Calculated properties

| compound | space group | system | method | result |
|---|---|---|---|---|
| monoclinic gallium(III) sulfide | - | Re substituting for Ga (ReGa) (site 2 of 2), 1-in-12 replacement | r²SCAN | a-axis length 11.28 Å; b lattice parameter 6.474 Å; lattice parameter c 7.096 Å; volumetric strain based on volume per atom 0.721 % |
| NbO4V (010) | C2/c | thickness t = 10.0 Å | HSE06 | electron affinity χ 4.27 eV |
| NiRu3 | P-6m2 | Au substituting for Ni (AuNi), 1-in-9 replacement | r²SCAN | electronic density of states near the Fermi level (within about 0.4 eV) 0.975 states/eV per atom |
| AsGaNi5 | P4/mmm | Co substituting for As (CoAs), 1-in-4 replacement | HSE06 | electronic density of states near the Fermi level (within about 0.4 eV) 0.320 states/eV per atom; spin polarisation in the vicinity of the Fermi level -12.38 %; net spin magnetisation per cell 8.546 μ_B; largest atomic spin magnetic moment 2.214 μ_B |
| CsKS (100) | P4/nmm | thickness t = 15.1 Å | HSE06 | electron affinity χ 0.97 eV |
| Au2CaMg4 (001) | P42/mnm | thickness t = 4.4 Å | r²SCAN | mean nearest-neighbour distance 2.707 Å; z_max − z_min of the slab's atomic positions 2.564 Å; shortest nearest-neighbor distance 2.644 Å |
| GaAl6As7 | R3 | neutral Al vacancy (site 1 of 2), 56-atom cell | sX-LDA | calculated widest gap in the density of states around EF 0.876 eV; net spin magnetisation per cell 3 μ_B; largest atomic spin magnetic moment 0.324 μ_B |
| Bi2S2Se (010) | Immm | thickness t = 5.5 Å | PBEsol | surface formation energy 0.16 J m⁻² |
| karelianite (vanadium sesquioxide) | - | (11-20)-oriented surface, thickness t = 7.2 Å | HISS | largest atomic spin magnetic moment 1.707 μ_B |
| PtSe4Ti | C2/m | 2D sheet, 2L | r2SCAN+rVV10+SOC | VBM depth below vacuum 5.47 eV |
| Hf4RhRu | P4/mmm | - | PBEsol+DMFT | calculated VBM–CBM gap 0.00 eV |
| Bi2Ge2S2Te3 | Cm | - | rev-vdW-DF2 | directional harmonic mean hole mass ⟨1/mh*⟩⁻¹ 0.413 m_0 |